Simulation summary

With PBE, we obtain for Y-site Sc (site 2 of 2) in bixbyite Y2O3 (1 in 16) a unit-cell parameter a of 10.59 angstrom, a ⟨d_NN⟩ (dopant site, 6-fold coordination) of 2.179 angstrom and a relative change in mean atomic volume of -1.276 %.
With PBEsol, we obtain for a (11-20) slab of PtNi (R-3m) (5.4 Å film) a mean nearest-neighbour distance of 2.493 angstrom, a distance between the top and bottom atomic planes of the slab of 3.951 angstrom and a minimum interatomic distance of 2.461 angstrom.
Calculations on the (100) surface of Ti2Mo3 (C2/m) (12.7 Å film) with PET-MAD-S 1.6 (machine-learned potential) yield a surface energy σ of 2.59 J/m2.
With PBEsol, we obtain for Al2In2Se5S (C2) a density ρ of 5.309 g/cm³, a mean nearest-neighbour distance of 2.538 angstrom, a unit-cell parameter a of 11.45 angstrom, a b of 6.596 angstrom, a c of 6.992 angstrom and an angle β between the conventional lattice vectors a and c of 122.7 °.
Calculations on a neutral O vacancy (next to 2 Mg and 2 Zn) in MgZn3O4 (Amm2) (32-atom cell) with PBE yield an average nearest-neighbor outward relaxation at the defect site of -0.093 angstrom and a largest displacement magnitude among host-lattice atoms of 0.200 angstrom.
With r2SCAN, we obtain for a neutral Mo vacancy (site 1 of 2) in TiMoN2 (P3m1) (32-atom cell, from the pure elements) (remark: doubtful: it includes the strain energy of another functional's geometry) an E_f of 1.65 eV.
Calculations on a (001) slab of MoW2Si6 (C222) (13.2 Å film) with vdW-DF-C09 yield a work function of 4.26 eV.
Calculations on a (100) slab of FeCo (Cmmm) (5.6 Å film) with MACE-MPA-0 (machine-learned potential) yield a surface energy σ of 2.49 J/m2.
Calculations on a 2D form of rhombohedral Bi2Se3 (3 layers) with PBE+D3(BJ) yield an ionization potential of 5.47 eV.
With LDA, we obtain for the (111) surface of RhAl3 (Pm-3m) (13.3 Å film) a density of states N(E) averaged over approximately E_F ± 0.2 eV of 0.290 states/eV per atom.
Calculations on C substituting for N (next to 3 Ge and 1 Mg) in MgGeN2 (R3m) (1 in 14) with PBE yield a net spin magnetic moment per cell of 1 μB and a largest atomic spin magnetic moment of 0.111 μB.
With PBE, we obtain for Li2Mg (Cmcm) a unit-cell parameter a of 4.884 angstrom, a b of 10.22 angstrom, a c of 4.918 angstrom, a density ρ of 1.034 g/cm³, a mean nearest-neighbour distance of 2.939 angstrom and a minimum interatomic distance of 2.932 angstrom.
With optB88-vdW, we obtain for a 2D form of ordered Hf0.5Zr0.5S2 (C2/m) (2 layers) an ionization potential of 6.75 eV.
Calculations on Ag4Al3GaSe4Te4 (C2) with r2SCAN (remark: doubtful: it includes the strain energy of another functional's geometry) yield an enthalpy of mixing ΔH_mix from the I212121 end members AgAlSeTe and AgGaSeTe of 0.526 meV atom⁻¹.
With PBE+D3(BJ), we obtain for Be2I3Br (Cm) a static dielectric constant ε_0 of 4.6.
Calculations on a neutral O vacancy (site 2 of 2) in HfZrTi2O8 (I-4) (24-atom cell) with r2SCANh yield a calculated widest gap in the density of states around E_F of 2.828 eV and a calculated E_LUMO − E_HOMO of 1.315 eV.
With PBE, we obtain for AlIn3O6 (R3) a transverse acoustic velocity v_T in polycrystalline form of 3.339 km/s and a Debye temperature derived from elastic moduli of 485.9 K.
Calculations on a (001) slab of B1 SiC (16.2 Å film) with PBE yield a density of states N(E) averaged over approximately E_F ± 0.2 eV of 0.218 states/eV per atom.
Calculations on the (010) surface of Ga2AlPAs2 (Imm2) (6.0 Å film) with SCAN yield an ionization potential of 5.39 eV.
Calculations on a 2D form of BiSbSeTe2 (R3m) (3 layers) with PBE+D3(BJ) yield a mean nearest-neighbour distance of 3.010 angstrom, a separation of the outermost nuclei along the surface normal of 26.89 angstrom and an average interlayer distance d of 9.874 angstrom.
Calculations on the (11-20) surface of MgZn4S4Se (R3m) (5.9 Å film) with PBE yield a mean nearest-neighbour distance of 2.326 angstrom, a distance between the top and bottom atomic planes of the slab of 4.614 angstrom and a minimum interatomic distance of 2.263 angstrom.
Experimentally, undoped Si3N4 (amorphous) has a band gap of 5.0 eV (approximate value). With mBJ, we obtain for N-site S (site 1 of 2) in beta-Si3N4 (1 in 16) a calculated widest gap in the density of states around E_F of 3.019 eV and a calculated E_LUMO − E_HOMO of 0.000 eV.
Calculations on InSc2YN4 (P4mm) with PBEsol yield a calculated widest gap in the density of states around E_F of 0.305 eV and a calculated E_LUMO − E_HOMO of 0.305 eV.
Calculations on a (111) slab of L12 PtNi3 (6.3 Å film) with MEAM (force field) yield a surface energy σ of 1.61 J/m2.
With LDA, we obtain for a (11-20) slab of NaNCO (R3m) (5.2 Å film) an E_vac − E_CBM of 1.81 eV.
With PBE+D3(BJ), we obtain for GaAlCO (Pm) an average distance between Ga and its 4 nearest neighbours of 2.042 angstrom and an average distance between Al and its 4 nearest neighbours of 1.937 angstrom.
With HSE06@PBE, we obtain for Al2Ga3InN6 (Cm) a calculated widest gap in the density of states around E_F of 2.856 eV and a calculated E_LUMO − E_HOMO of 2.856 eV.
Calculations on ordered GeS0.5Te0.5 (Cm) with MACE-MPA-0 (machine-learned potential) yield a formation enthalpy of -0.14 eV/atom.
Calculations on TaZrCN (P3m1) with PBE yield a density of states N(E) averaged over approximately E_F ± 0.2 eV of 0.217 states/eV per atom and an average band velocity magnitude at E_F of 5.345 10⁵ m/s.
With PBE0@PBE, we obtain for the (100) surface of Ag3PS4 (Pmn21) (15.1 Å film) an ionization potential of 6.74 eV.
With PBE, we obtain for the (100) surface of IrPtSi2 (Pmn21) (5.3 Å film) (remark: doubtful: it includes the strain energy of another functional's geometry) a surface energy σ of 1.95 J/m2.
Calculations on Y2Ni2Ge (Immm) with PBEsol yield a density of states N(E) averaged over approximately E_F ± 0.2 eV of 0.745 states/eV per atom.